Simulation summary

[PBE] RuSbS in P21/c: magnetization M = 0.00 μB/atom
[PBE] NaSbO2 (sodium antimonite) in Pca2_1: magnetization M = 0.00 μB/atom
[r²SCAN+rVV10] KHSeO3 (potassium hydrogen selenite) in P-1: magnetization M = 0.00 μB/atom
[r2SCAN] KSiB2 in I4/mmm: magnetization M = 0.00 μB/atom
[r2SCAN] lithium gadolinium copper fluoride LiGdCu2F8 in I422 (remark: the magnetic order is undecided): magnetization M = 0.42 μB/atom
[r2SCAN] Re2NiOs intermetallic in Cmcm: magnetization M = 0.00 μB/atom
[r2SCAN] CsLiWO4 (cesium lithium tungstate) in P2/c: magnetization M = 0.00 μB/atom
[r²SCAN+rVV10] Be2As2O7 in P-3: magnetization M = 0.00 μB/atom
[HSE06] CaHfF6 in Cmcm: magnetization M = 0.00 μB/atom
[r2SCAN] BaWN3 in P21/c: magnetization M = 0.00 μB/atom
[HSE06] manganese iron chromium fluoride Mn4FeCr3F20 in P-1: magnetization M = 0.86 μB/atom
[r²SCAN+rVV10] cesium chromium telluride CsCrTe in P4/nmm: magnetization M = 0.00 μB/atom
[PBE] molybdenum chromium carbide MoCrC2 in P-6m2: magnetization M = 0.00 μB/atom
[r2SCAN] YFe4Pd2 intermetallic in P4_2/mnm: magnetization M = 1.73 μB/atom
[r2SCAN] Ti6Os7P5 in P-6: magnetization M = 0.00 μB/atom
[r2SCAN] Ni3In2 in Pmma: magnetization M = 0.00 μB/atom